DFT results

| compound | space group | system | functional | result |
|---|---|---|---|---|
| Ga4Nb2Ti | I4/mmm | - | HSE06 | DOS within ~0.2 eV of E_F 0.203 states/eV per atom |
| AlNbO4 | P2/c | (001) surface, 12.2 Å film | GGA-PBEsol | E_vac − E_VBM 6.75 eV |
| Pd2W | I4/mmm | neutral vacancy on the Pd sublattice (V_Pd), 27-atom cell | GGA-PBEsol | DOS within ~0.4 eV of E_F 0.693 states/eV per atom |
| AuScBaS3 (010) surface | P2_1/m | 7.8 Å film | r²SCAN | γ_surf 0.40 J m-2 |